The etch step (*O)3Si(CH3) + HF(g) + NH3(g) → (*O)3SiF + CH4(g) + NH3(g) (HF replacing CH3, with NH3 as the proton's relay) on α-cristobalite SiO2(101) with 4.9 Si-CH3 per nm² (1.63 nm² cell) was studied in r²SCAN+rVV10 (remark: not checked against measurements), where its energy change on co-adsorbing the two unreacted molecules (negative means bound) equals -1.02 eV, its energy of the separated products relative to the separated reactants equals -1.66 eV, its reaction energy from separated reactants to adsorbed products equals -2.08 eV and its energy cost of releasing both volatile products from the surface into the gas phase equals 0.42 eV.
The etch step (*N)2(*NH)Si(OCH3) + HF(g) + H2O(g) → (*N)2SiF(OCH3)···*NH2 + H2O(g) (HF adding across the Si-N back bond (to *NH), with H2O as the proton's relay) on NH₂/NH-terminated β-Si₃N₄(0001) (6.0 NH₂/nm², 6.0 NH/nm²) (periodic slab with a lateral area of 1.50 nm²) was studied in r²SCAN+rVV10 (remark: not checked against measurements), where its energy change on co-adsorbing the two unreacted molecules (negative means bound) equals -1.47 eV.
Within HSE06-D3(BJ)//r²SCAN+rVV10, the etch step (*GeH)(*Si)2Si(OH) + HF(g) + HF(g) → (*GeH)(*Si)SiF(OH) + *SiH + HF(g) (HF breaking the Si-Si back bond, with a second HF as the proton's relay) on (OH + H)/Si₀.₅Ge₀.₅(100) (one Si–OH and one Ge–H per dimer, alternate sides of the row) (1.22 nm² surface cell, reaction at Si breaking its 2.35 Å bond, initial-state bond distances 1.66 Å (O), 2.35 Å (Si), 2.36 Å (Si) and 2.47 Å (Ge)) (remark: not checked against measurements; one random arrangement of the alloy) is found to have an energy change on co-adsorbing the two unreacted molecules (negative means bound) of -1.31 eV, an energy of the separated products relative to the separated reactants of -0.46 eV, a ΔEr for the most favorable site identified (isolated reactants → isolated products) of -0.84 eV and a reaction energy from separated reactants to adsorbed products of -0.94 eV.
Within HSE06-D3(BJ)//r²SCAN+rVV10 with a ωB97M-V cluster correction, the etch step (*Ge)Ge(OH)3 + H2O(g) + NH3(g) → *GeH + Ge(OH)4(g) + NH3(g) (H2O breaking the last Ge-Ge back bond, with NH3 as the proton's relay; once the site has reacted with 2 H2O) on Ge(110), with one H on each top Ge atom (1.36 nm² cell) (remark: not checked against measurements) is found to have an energy change on co-adsorbing the two unreacted molecules (negative means bound) of -0.92 eV.